Relaxed structures from a DFT study of interstitial Ti at the Frank partial of vacancy type in Si (Fd-3m)

They can include metastable forms and reference structures, such as a clean host or a free molecule. Learned potentials proposed many of the starting structures, and made any amorphous part.

The defect in the dipole's cell (Si616Ti, net moment 2 μB), relaxed in r2SCAN:
617
Lattice="21.269 -20.057 -2.2998 19.0102 20.057 1.6686 0 0 15.3992" pbc="T T T"
Si 31.864 -7.059 -0.555
Si 34.04 -6.053 -0.579
Si 34.053 -3.659 -0.597
Si 29.545 -3.317 -0.616
Si 36.284 -2.788 -0.609
Si 22.997 -13.388 -0.356
Si 23.025 -11.038 -0.364
Si 29.717 -10.598 -0.45
Si 25.251 -10.174 -0.397
Si 25.275 -7.821 -0.403
Si 20.738 -7.298 -0.361
Si 27.462 -6.845 -0.448
Si 20.726 -4.993 -0.361
Si 27.462 -4.489 -0.44
Si 22.926 -4.223 -0.373
Si 18.597 -1.136 -0.381
Si 18.444 -17.277 -0.315
Si 20.715 -16.524 -0.332
Si 20.743 -14.174 -0.33
Si 16.201 -13.307 -0.282
Si 16.208 -10.949 -0.282
Si 18.488 -10.335 -0.323
Si 18.5 -8.019 -0.336
Si 14.021 -6.877 -0.288
Si 14.036 -4.544 -0.33
Si 16.342 -4.169 -0.348
Si 22.744 -1.946 -0.31
Si 11.761 -9.706 -0.179
Si 11.731 -7.32 -0.154
Si 24.859 -1.144 -0.241
Si 24.69 1.115 -0.188
Si 26.919 1.429 -0.176
Si 7.359 -6.048 -0.074
Si 7.392 -3.631 -0.036
Si 9.662 -2.883 -0.043
Si 0.574 0.393 0.032
Si 2.821 -0.38 0.051
Si 7.313 0.44 0.135
Si 9.547 -0.347 0.241
Si 30.908 0.408 1.242
Si 30.74 -3.902 1.337
Si 32.924 -2.868 1.327
Si 13.179 -1.367 1.27
Si 33.08 -0.428 1.271
Si 39.709 -0.378 1.32
Si 37.465 0.396 1.305
Si 30.729 -6.33 1.377
Si 15.457 -1.137 1.424
Si 32.916 3.684 1.403
Si 32.942 6.094 1.436
Si 26.372 -13.256 1.539
Si 26.399 -10.88 1.524
Si 28.581 -9.882 1.483
Si 28.616 -7.494 1.473
Si 24.132 -7.13 1.531
Si 24.134 -4.799 1.541
Si 26.326 -3.84 1.51
Si 15.428 1.128 1.521
Si 30.66 2.967 1.526
Si 28.546 7.395 1.539
Si 28.517 9.772 1.544
Si 21.865 -17.286 1.591
Si 24.123 -16.488 1.578
Si 17.329 -14.118 1.634
Si 24.144 -14.125 1.566
Si 19.604 -13.418 1.602
Si 19.629 -11.078 1.597
Si 21.883 -10.31 1.566
Si 21.904 -7.977 1.56
Si 15.111 -7.743 1.631
Si 17.401 -7.238 1.592
Si 17.42 -4.941 1.577
Si 19.638 -4.225 1.567
Si 12.966 -3.653 1.594
Si 19.609 -1.919 1.554
Si 26.168 -1.526 1.637
Si 21.751 -1.147 1.609
Si 17.535 1.95 1.59
Si 23.956 4.195 1.639
Si 26.265 4.564 1.635
Si 26.267 6.905 1.609
Si 21.787 8.042 1.649
Si 21.801 10.36 1.649
Si 24.082 10.983 1.619
Si 24.095 13.345 1.63
Si 12.843 -10.634 1.728
Si 15.116 -10.086 1.65
Si 21.688 1.154 1.657
Si 17.359 4.229 1.67
Si 12.774 4.421 1.734
Si 19.559 5.008 1.657
Si 19.549 7.314 1.669
Si 14.992 7.807 1.71
Si 15.025 10.167 1.715
Si 17.252 11.044 1.686
Si 17.281 13.396 1.688
Si 19.536 14.188 1.667
Si 19.565 16.539 1.677
Si 21.838 17.294 1.668
Si 8.412 -6.984 1.839
Si 10.659 -6.364 1.796
Si 10.662 -3.946 1.84
Si 27.857 0.17 1.817
Si 23.83 1.926 1.762
Si 12.803 6.798 1.751
Si 10.568 10.595 1.768
Si 3.977 -3.549 1.917
Si 6.248 -2.799 1.906
Si 10.693 3.145 1.931
Si 6.231 3.661 1.938
Si 6.242 6.055 1.911
Si 8.421 7.054 1.876
Si 6.196 -0.386 2.035
Si 3.96 0.409 1.988
Si 3.996 2.802 1.951
Si 10.563 0.68 2.222
Si 29.781 -0.683 2.999
Si 12.602 -0.12 3.137
Si 36.288 -2.788 3.244
Si 36.364 -0.393 3.24
Si 34.149 0.412 3.213
Si 31.866 -7.061 3.301
Si 34.042 -6.051 3.271
Si 34.052 -3.656 3.254
Si 29.605 -3.15 3.257
Si 34.051 2.826 3.308
Si 36.315 3.574 3.289
Si 29.717 -10.599 3.402
Si 25.293 -7.798 3.45
Si 27.482 -6.792 3.408
Si 27.514 -4.413 3.417
Si 16.452 -1.9 3.369
Si 14.216 1.583 3.439
Si 29.624 4.05 3.406
Si 29.625 6.446 3.439
Si 31.877 7.039 3.374
Si 18.449 -17.275 3.539
Si 20.719 -16.521 3.521
Si 20.747 -14.171 3.522
Si 23.002 -13.381 3.495
Si 23.031 -11.029 3.486
Si 18.485 -10.337 3.527
Si 25.26 -10.158 3.454
Si 18.502 -8.018 3.514
Si 20.742 -7.293 3.488
Si 20.735 -4.985 3.487
Si 14.036 -4.545 3.52
Si 16.341 -4.169 3.501
Si 22.937 -4.209 3.472
Si 22.802 -1.925 3.515
Si 18.594 -1.136 3.467
Si 18.54 1.164 3.517
Si 25.177 7.773 3.539
Si 25.174 10.12 3.534
Si 27.443 10.689 3.484
Si 16.19 -13.317 3.565
Si 16.203 -10.955 3.567
Si 14.02 -6.878 3.561
Si 24.926 -1.111 3.559
Si 20.68 1.937 3.573
Si 27.331 3.681 3.56
Si 13.974 3.869 3.633
Si 20.656 4.243 3.575
Si 16.162 4.822 3.605
Si 22.876 4.963 3.569
Si 16.159 7.148 3.626
Si 22.889 7.262 3.569
Si 18.385 7.997 3.599
Si 18.404 10.33 3.605
Si 13.884 10.884 3.648
Si 20.657 11.101 3.58
Si 13.911 13.26 3.642
Si 20.683 13.44 3.587
Si 16.137 14.137 3.617
Si 22.96 14.145 3.563
Si 16.159 16.501 3.615
Si 18.416 17.302 3.606
Si 11.762 -9.708 3.67
Si 11.731 -7.321 3.695
Si 24.899 1.153 3.661
Si 27.191 1.37 3.733
Si 11.668 7.491 3.689
Si 11.705 9.88 3.687
Si 7.358 -6.045 3.778
Si 7.391 -3.629 3.815
Si 9.661 -2.882 3.807
Si 9.561 6.322 3.8
Si 2.823 -0.379 3.903
Si 0.577 0.394 3.885
Si 7.366 2.876 3.866
Si 9.549 3.892 3.85
Si 7.311 0.441 3.986
Si 9.546 -0.347 4.092
Si 30.748 0.372 4.973
Si 13.177 -1.367 5.119
Si 32.981 -0.422 5.079
Si 30.726 -6.326 5.226
Si 30.744 -3.897 5.183
Si 32.918 -2.863 5.175
Si 39.723 -0.379 5.181
Si 37.486 0.398 5.172
Si 32.894 3.661 5.244
Si 28.58 -9.879 5.331
Si 28.617 -7.489 5.322
Si 15.455 -1.138 5.271
Si 30.623 2.922 5.261
Si 32.926 6.081 5.28
Si 21.864 -17.286 5.444
Si 24.122 -16.487 5.429
Si 24.145 -14.124 5.417
Si 26.372 -13.255 5.389
Si 19.626 -11.082 5.446
Si 26.4 -10.878 5.374
Si 21.88 -10.313 5.415
Si 21.9 -7.981 5.409
Si 17.399 -7.24 5.441
Si 24.127 -7.134 5.381
Si 17.42 -4.942 5.425
Si 24.127 -4.806 5.389
Si 19.639 -4.225 5.414
Si 26.317 -3.856 5.364
Si 12.965 -3.654 5.443
Si 19.626 -1.919 5.39
Si 21.774 -1.149 5.435
Si 15.423 1.127 5.367
Si 17.528 1.951 5.432
Si 28.553 7.381 5.376
Si 28.52 9.761 5.394
Si 17.321 -14.123 5.482
Si 19.598 -13.421 5.45
Si 15.111 -10.093 5.499
Si 15.109 -7.748 5.48
Si 26.089 -1.564 5.517
Si 21.722 1.151 5.488
Si 17.359 4.23 5.517
Si 23.953 4.185 5.491
Si 26.255 4.571 5.478
Si 19.56 5.009 5.503
Si 26.269 6.907 5.458
Si 19.548 7.315 5.518
Si 21.786 8.042 5.497
Si 21.801 10.361 5.498
Si 17.252 11.044 5.536
Si 24.082 10.983 5.466
Si 24.095 13.345 5.479
Si 17.282 13.396 5.538
Si 19.537 14.188 5.518
Si 19.566 16.539 5.528
Si 21.838 17.294 5.518
Si 12.838 -10.643 5.576
Si 10.658 -6.365 5.645
Si 23.872 1.91 5.564
Si 12.775 4.421 5.584
Si 12.803 6.798 5.601
Si 14.993 7.807 5.56
Si 15.025 10.166 5.566
Si 10.569 10.593 5.62
Si 8.413 -6.989 5.687
Si 10.662 -3.947 5.69
Si 8.421 7.054 5.727
Si 3.977 -3.549 5.768
Si 6.247 -2.798 5.757
Si 27.715 0.138 5.77
Si 3.958 0.409 5.842
Si 3.996 2.802 5.803
Si 10.693 3.146 5.781
Si 6.231 3.661 5.789
Si 6.242 6.055 5.762
Si 6.195 -0.386 5.887
Si 10.565 0.68 6.072
Si 29.71 -0.668 6.819
Si 12.604 -0.12 6.987
Si 34.084 0.404 7.035
Si 31.866 -7.058 7.148
Si 34.04 -6.048 7.119
Si 34.05 -3.651 7.103
Si 29.591 -3.14 7.092
Si 36.284 -2.788 7.092
Si 36.322 -0.393 7.071
Si 36.301 3.569 7.136
Si 16.458 -1.901 7.212
Si 34.03 2.819 7.154
Si 29.626 3.981 7.23
Si 31.87 7.025 7.221
Si 22.998 -13.383 7.344
Si 23.029 -11.031 7.336
Si 29.717 -10.597 7.25
Si 25.258 -10.158 7.303
Si 25.291 -7.799 7.298
Si 20.736 -7.299 7.338
Si 27.481 -6.794 7.258
Si 20.728 -4.992 7.336
Si 27.511 -4.417 7.267
Si 16.341 -4.17 7.348
Si 22.928 -4.216 7.321
Si 18.602 -1.137 7.304
Si 14.219 1.583 7.288
Si 29.626 6.401 7.268
Si 27.445 10.683 7.332
Si 18.433 -17.277 7.388
Si 20.709 -16.524 7.37
Si 20.741 -14.173 7.371
Si 16.184 -13.324 7.415
Si 16.198 -10.961 7.416
Si 18.48 -10.342 7.376
Si 18.497 -8.023 7.363
Si 14.019 -6.88 7.41
Si 14.035 -4.547 7.369
Si 22.756 -1.936 7.374
Si 24.864 -1.116 7.431
Si 18.54 1.163 7.351
Si 20.68 1.936 7.394
Si 27.32 3.679 7.403
Si 20.652 4.242 7.421
Si 22.869 4.963 7.412
Si 22.888 7.262 7.415
Si 25.176 7.779 7.383
Si 18.386 7.997 7.449
Si 25.173 10.123 7.382
Si 20.658 11.1 7.43
Si 20.683 13.439 7.437
Si 22.959 14.145 7.413
Si 11.76 -9.713 7.518
Si 11.729 -7.325 7.544
Si 24.837 1.15 7.521
Si 13.976 3.868 7.482
Si 16.165 4.821 7.454
Si 16.161 7.147 7.476
Si 11.669 7.49 7.54
Si 11.707 9.879 7.538
Si 18.404 10.329 7.455
Si 13.885 10.884 7.498
Si 13.912 13.261 7.493
Si 16.139 14.136 7.468
Si 16.16 16.5 7.467
Si 18.417 17.301 7.458
Si 7.359 -6.047 7.626
Si 27.115 1.382 7.641
Si 7.392 -3.631 7.665
Si 9.662 -2.883 7.656
Si 0.579 0.394 7.745
Si 7.368 2.876 7.717
Si 9.55 3.892 7.701
Si 9.562 6.322 7.65
Si 2.824 -0.38 7.76
Si 7.314 0.441 7.836
Si 9.548 -0.347 7.942
Si 30.714 0.354 8.815
Si 32.954 -0.428 8.928
Si 30.731 -3.891 9.025
Si 32.909 -2.867 9.024
Si 13.185 -1.368 8.968
Si 39.695 -0.378 9.027
Si 37.441 0.394 9.016
Si 30.723 -6.323 9.071
Si 15.464 -1.138 9.118
Si 30.611 2.9 9.12
Si 32.88 3.651 9.097
Si 32.919 6.071 9.129
Si 26.371 -13.255 9.238
Si 26.399 -10.879 9.222
Si 28.579 -9.881 9.181
Si 28.616 -7.491 9.172
Si 24.122 -7.139 9.23
Si 24.119 -4.811 9.238
Si 26.308 -3.863 9.211
Si 19.601 -1.923 9.243
Si 15.431 1.127 9.214
Si 28.555 7.355 9.215
Si 28.522 9.744 9.236
Si 21.862 -17.286 9.289
Si 24.121 -16.488 9.276
Si 17.315 -14.127 9.332
Si 24.143 -14.125 9.265
Si 19.593 -13.425 9.3
Si 19.622 -11.086 9.296
Si 21.876 -10.317 9.265
Si 15.107 -10.097 9.348
Si 21.896 -7.984 9.258
Si 15.105 -7.752 9.33
Si 17.394 -7.244 9.29
Si 17.414 -4.947 9.274
Si 19.632 -4.229 9.262
Si 12.967 -3.654 9.293
Si 21.741 -1.15 9.291
Si 21.665 1.149 9.331
Si 17.538 1.949 9.276
Si 23.941 4.191 9.338
Si 26.244 4.581 9.316
Si 26.263 6.913 9.301
Si 21.787 8.04 9.345
Si 21.802 10.359 9.348
Si 24.081 10.985 9.315
Si 24.095 13.346 9.328
Si 12.834 -10.648 9.425
Si 26.059 -1.575 9.364
Si 23.797 1.922 9.401
Si 17.36 4.227 9.367
Si 12.777 4.418 9.433
Si 19.56 5.006 9.353
Si 12.806 6.794 9.45
Si 19.549 7.313 9.367
Si 14.994 7.806 9.41
Si 15.027 10.165 9.415
Si 17.253 11.043 9.386
Si 17.283 13.395 9.389
Si 19.537 14.188 9.368
Si 19.565 16.538 9.38
Si 21.838 17.293 9.37
Si 8.415 -6.992 9.534
Si 10.659 -6.366 9.494
Si 10.663 -3.947 9.539
Si 10.569 10.595 9.469
Si 3.978 -3.551 9.618
Si 6.248 -2.799 9.606
Si 27.674 0.131 9.622
Si 10.695 3.143 9.631
Si 6.233 3.662 9.639
Si 6.243 6.056 9.611
Si 8.421 7.055 9.576
Si 6.2 -0.387 9.737
Si 3.965 0.409 9.691
Si 3.998 2.802 9.652
Si 10.569 0.678 9.922
Si 29.666 -0.674 10.673
Si 12.61 -0.12 10.835
Si 29.579 -3.143 10.938
Si 36.275 -2.789 10.943
Si 36.288 -0.394 10.93
Si 34.034 0.394 10.904
Si 31.868 -7.072 10.985
Si 34.038 -6.052 10.967
Si 34.042 -3.656 10.952
Si 34.011 2.812 11.012
Si 36.287 3.564 10.989
Si 29.718 -10.604 11.096
Si 25.288 -7.802 11.147
Si 27.477 -6.799 11.107
Si 27.505 -4.422 11.112
Si 16.454 -1.901 11.067
Si 14.227 1.583 11.138
Si 29.611 3.966 11.099
Si 29.623 6.388 11.118
Si 31.865 7.018 11.07
Si 18.437 -17.278 11.234
Si 20.711 -16.523 11.217
Si 20.742 -14.173 11.219
Si 22.998 -13.384 11.193
Si 23.028 -11.032 11.184
Si 18.48 -10.342 11.226
Si 25.257 -10.161 11.152
Si 18.494 -8.024 11.212
Si 20.732 -7.301 11.187
Si 20.721 -4.996 11.185
Si 14.035 -4.547 11.219
Si 16.341 -4.17 11.2
Si 22.919 -4.222 11.17
Si 22.731 -1.944 11.224
Si 18.597 -1.137 11.164
Si 18.528 1.162 11.209
Si 27.301 3.695 11.238
Si 25.174 7.784 11.23
Si 25.172 10.126 11.231
Si 27.446 10.677 11.175
Si 16.185 -13.32 11.266
Si 16.198 -10.959 11.266
Si 14.019 -6.88 11.26
Si 24.832 -1.119 11.273
Si 24.756 1.146 11.339
Si 20.665 1.938 11.254
Si 13.976 3.867 11.333
Si 20.652 4.243 11.275
Si 16.165 4.819 11.304
Si 22.87 4.965 11.267
Si 16.161 7.146 11.326
Si 22.888 7.263 11.267
Si 18.387 7.995 11.299
Si 18.405 10.327 11.305
Si 13.885 10.884 11.346
Si 20.658 11.099 11.279
Si 13.911 13.261 11.34
Si 20.684 13.438 11.287
Si 16.137 14.137 11.317
Si 22.96 14.143 11.263
Si 16.155 16.501 11.317
Si 18.413 17.301 11.308
Si 11.761 -9.711 11.367
Si 11.729 -7.323 11.394
Si 27.01 1.415 11.421
Si 11.671 7.486 11.387
Si 11.709 9.873 11.383
Si 7.359 -6.048 11.474
Si 7.393 -3.632 11.513
Si 9.663 -2.884 11.506
Si 9.551 3.89 11.549
Si 9.563 6.32 11.498
Si 2.822 -0.38 11.601
Si 0.575 0.393 11.583
Si 7.369 2.875 11.566
Si 7.316 0.44 11.685
Si 9.55 -0.348 11.792
Si 30.629 0.257 12.71
Si 13.181 -1.367 12.819
Si 32.91 -0.443 12.816
Si 30.729 -6.349 12.908
Si 30.737 -3.929 12.853
Si 32.907 -2.882 12.882
Si 39.705 -0.379 12.866
Si 37.458 0.394 12.85
Si 28.58 -9.89 13.026
Si 28.616 -7.505 13.015
Si 15.459 -1.138 12.972
Si 30.601 2.968 13.031
Si 32.883 3.66 12.963
Si 32.92 6.077 12.98
Si 21.863 -17.286 13.138
Si 24.121 -16.489 13.125
Si 24.143 -14.127 13.115
Si 19.598 -13.422 13.149
Si 26.371 -13.259 13.086
Si 19.624 -11.083 13.145
Si 26.398 -10.884 13.071
Si 21.878 -10.316 13.114
Si 21.896 -7.983 13.107
Si 17.398 -7.241 13.141
Si 24.122 -7.138 13.078
Si 17.417 -4.944 13.126
Si 24.116 -4.808 13.086
Si 19.635 -4.227 13.115
Si 26.303 -3.857 13.053
Si 12.967 -3.653 13.143
Si 19.607 -1.921 13.101
Si 15.43 1.127 13.07
Si 17.537 1.949 13.137
Si 28.552 7.363 13.058
Si 28.523 9.751 13.086
Si 17.321 -14.122 13.181
Si 15.112 -10.091 13.2
Si 15.108 -7.747 13.18
Si 26.022 -1.566 13.213
Si 21.75 -1.15 13.155
Si 21.659 1.151 13.191
Si 17.359 4.228 13.219
Si 23.948 4.197 13.196
Si 26.253 4.596 13.157
Si 19.559 5.007 13.205
Si 26.261 6.926 13.151
Si 19.549 7.313 13.218
Si 21.787 8.041 13.197
Si 21.802 10.36 13.199
Si 17.253 11.042 13.236
Si 24.083 10.983 13.167
Si 24.096 13.344 13.18
Si 17.282 13.395 13.237
Si 19.537 14.187 13.217
Si 19.565 16.538 13.227
Si 21.838 17.293 13.218
Si 12.837 -10.637 13.277
Si 10.659 -6.365 13.344
Si 27.619 0.16 13.322
Si 23.791 1.929 13.251
Si 12.776 4.419 13.284
Si 12.805 6.796 13.3
Si 14.994 7.806 13.259
Si 15.025 10.166 13.265
Si 10.57 10.586 13.311
Si 8.414 -6.989 13.383
Si 10.663 -3.947 13.389
Si 8.421 7.051 13.423
Si 3.978 -3.55 13.467
Si 6.248 -2.799 13.455
Si 3.96 0.408 13.537
Si 3.996 2.801 13.5
Si 10.694 3.145 13.481
Si 6.232 3.66 13.487
Si 6.242 6.053 13.459
Si 6.197 -0.387 13.584
Si 10.567 0.679 13.772
Si 29.48 -0.959 14.371
Si 12.606 -0.119 14.687
Si 34.093 0.403 14.726
Si 36.327 -0.393 14.764
Si 36.302 3.569 14.838
Si 16.454 -1.9 14.919
Si 34.033 2.818 14.859
Si 31.88 7.03 14.925
Ti 29.364 1.393 14.965
Si 14.222 1.583 14.99
Si 29.663 4.081 14.991
Si 29.618 6.467 14.996
Si 27.445 10.682 15.026
Si 18.537 1.164 15.068
Si 20.677 1.939 15.122
Si 27.321 3.718 15.076
Si 20.651 4.245 15.126
Si 22.868 4.966 15.12
Si 22.888 7.265 15.118
Si 25.177 7.778 15.09
Si 18.386 7.996 15.149
Si 25.173 10.122 15.085
Si 20.658 11.1 15.13
Si 20.684 13.439 15.137
Si 22.96 14.144 15.113
Si 13.975 3.868 15.183
Si 16.164 4.82 15.155
Si 16.161 7.147 15.176
Si 11.668 7.491 15.238
Si 11.705 9.88 15.235
Si 18.404 10.329 15.155
Si 13.883 10.885 15.196
Si 13.91 13.262 15.189
Si 16.136 14.137 15.166
Si 16.156 16.5 15.164
Si 18.414 17.301 15.155
Si 9.562 6.322 15.349
Si 7.367 2.876 15.415
Si 9.549 3.892 15.399
